Calculated properties

| crystal | system | method | remark | result |
|---|---|---|---|---|
| a-SiO₂ with a surface OH coverage of 4.1 per nm² | H2 adsorbed on a full inhibitor layer of CF3COOH (bound by CF3COOH + OH* → C2O2F3* + H2O; 3.4 per nm²), 1.45 nm² periodic slab model | transition-state theory on rev-vdW-DF2//r2SCAN+rVV10 | r2SCAN+rVV10 missed its lab check on layers' densities and losses; one patch of a glass that a learned potential made; the slab has a lower form | Arrhenius activation energy of molecular desorption (250 °C) 0.02 eV; log10 of the rate constant of molecular desorption in s⁻¹ (150 °C) 12.4; log10 of the rate constant of molecular desorption in s⁻¹ (250 °C) 12.5; log10 of the rate constant of molecular desorption in s⁻¹ (350 °C) 12.5; log10 of the rate constant of molecular desorption in s⁻¹ (450 °C) 12.5 |
| TiN(100) (clean surface) | Mo(CO)6 adsorbed on a full inhibitor layer of iodoethane (bound by EtI → C2H5* + I*; 1.7 per nm²), less one molecule per cell,, 1.78 nm² periodic slab model | transition-state theory on optB88-vdW//r2SCAN+rVV10 | not checked against measurements; its electronic state is in doubt; with estimated vibrations | Arrhenius activation energy of molecular desorption (250 °C) 1.26 eV; log10 of the rate constant of molecular desorption in s⁻¹ (150 °C) 3.8; log10 of the rate constant of molecular desorption in s⁻¹ (250 °C) 6.7; log10 of the rate constant of molecular desorption in s⁻¹ (350 °C) 8.7 |
| bare W(110) | tetrakis(dimethylamido)hafnium adsorbed on a full inhibitor layer of 1-hexene (bound by BuCHCH2 → C6H11* + ½ H2; 3.4 per nm²), 1.48 nm² cell | transition-state theory on optB88-vdW//r2SCAN+rVV10 | not checked against measurements; with estimated vibrations | Arrhenius activation energy of molecular desorption (250 °C) 1.03 eV; log10 of the rate constant of molecular desorption in s⁻¹ (150 °C) 6.8; log10 of the rate constant of molecular desorption in s⁻¹ (250 °C) 9.2; log10 of the rate constant of molecular desorption in s⁻¹ (350 °C) 10.8 |
| a-HfO₂ with a surface OH coverage of 6.7 per nm² | (cyclopentadienyl)tris(dimethylamido)hafnium adsorbed on a full inhibitor layer of trimethoxy(phenyl)silane (bound by SiPh(OMe)3 + H* → SiC8H11O2* + CH4O; 2.5 per nm²), less one molecule per cell,, 1.19 nm² periodic slab model | transition-state theory on r2SCAN+rVV10 | not checked against measurements; one patch of a glass that a learned potential made; the reference layer relaxed to a lower form; with estimated vibrations | Arrhenius activation energy of molecular desorption (250 °C) 0.98 eV; log10 of the prefactor of molecular desorption in s⁻¹ (250 °C) 19.1; log10 of the rate constant of molecular desorption in s⁻¹ (150 °C) 7.4; log10 of the rate constant of molecular desorption in s⁻¹ (250 °C) 9.6; log10 of the rate constant of molecular desorption in s⁻¹ (350 °C) 11.1 |